DFT results

Task: estimate the B2GP-PLYP-D3(BJ)//ωB97X-D3(BJ) result for electron attachment to an isolated C₅F₁₀O molecule with dissociation into neutral CF₃CFC(O)CF₃ and the CF₃⁻ anion (parent molecule: perfluoro(3-methyl-2-butanone)) (remark: not checked against measurements).
Answer: thermochemical threshold energy at 0 K 1.67 eV

Task: estimate the CCSD(T)//ωB97X-D3(BJ) result for the reaction CH₃I(g) + e⁻ → CH₂I(g) + H⁻(g) (remark: not checked against measurements).
Answer: thermochemical threshold energy at 0 K 3.55 eV

Task: estimate the r2SCAN-D4//ωB97X-D3(BJ) result for the gas-phase dissociative ionization e⁻ + Nb(OEt)5 → Nb(OEt)4 + OEt⁺ (rearranged) + 2 e⁻ (remark: not checked against measurements).
Answer: thermochemical threshold energy at 0 K 10.28 eV

Task: estimate the CCSD(T)//ωB97X-D3(BJ) result for the gas-phase dissociative ionization e⁻ + TaMeCl → TaMe + Cl⁺ + 2 e⁻ (remark: not checked against measurements; a ground state's spin is unsure).
Answer: thermochemical threshold energy at 0 K 17.62 eV

Q: What does r2SCAN-D4//ωB97X-D3(BJ) give for the gas-phase ion-pair formation e⁻ + Hf(CF3)(OMe)3 → Hf(OMe)3⁺ + CF3⁻ + e⁻ (remark: not checked against measurements)?
A: The thermochemical threshold energy at 0 K is 7.77 eV.

Task: estimate the r2SCAN-D4//ωB97X-D3(BJ) result for the gas-phase dissociative electron attachment e⁻ + SnMe3Et → SnMe3 + C2H5⁻ (remark: not checked against measurements).
Answer: thermochemical threshold energy at 0 K 2.92 eV

Q: What does B2GP-PLYP-D3(BJ)//ωB97X-D3(BJ) give for the gas-phase dissociative electron attachment e⁻ + CuCp(NH3) → CuCp⁻ + NH3 (remark: not checked against measurements; a structure keeps a stray imaginary mode)?
A: The thermochemical threshold energy at 0 K is 0.72 eV.

Q: What does CCSD(T)//ωB97X-D3(BJ) give for the electron-impact fragmentation of SiHClI₂ gas into the cation SiHClI⁺ and the atomic anion I⁻ (remark: not checked against measurements)?
A: The thermochemical threshold energy at 0 K is 7.59 eV.